Computed values

At the r²SCAN level, a (213̄1)-oriented surface of Sr₂Pd₂Au₁₅ in R3̄m, No. 166 shows a surface energy of 0.9 J/m2.
According to HSE06, InGaZrSn₄O₁₃ in C2/m, No. 12 has a formation energy of -2.0 eV/atom.
According to r²SCAN, GdSnTaO₆ in Pna2₁, No. 33 has a density of 8.11 g/cm³ and a cohesive energy of 6.53 eV/atom.
According to HSE06, BaTmCuS3 in Pnma (remark: 4f levels left out) has a calculated band gap of 1.8 eV.
At the r²SCAN level, Sr₃MoO₆ in P2₁/c, No. 14 shows a density of 5.14 g/cm³, an energy above competing phases of 13 meV/atom and a cohesive energy of 5.67 eV/atom.
At the r²SCAN level, a (110)-oriented surface of full-Heusler Ru₂TaAl shows a work function of 4.6 eV.
At the HSE06 level, KGdHfO₄ in Cmcm, No. 63 shows a calculated least direct gap of 5.45 eV.
According to r²SCAN, a (011̄1)-oriented surface of A-type lanthana has a surface energy of 0.8 J/m2.
At the r2SCAN+rVV10 level, CuBS2 in P41212 shows a magnetic moment of 0.0 μB/atom.
At the the study of adsorption in HSE06+D4 (starting from r2SCAN's structures) level, a (001)-oriented surface of ZrSiSb in P4/nmm, No. 129 shows an adsorption energy of H by HSE06+D4 of -0.26 eV.
According to r²SCAN, ScMnCo in Cmcm has a bulk modulus of 99 GPa.
According to r²SCAN, RuP2O6 in C2/c has a volume of 12 Å³/atom.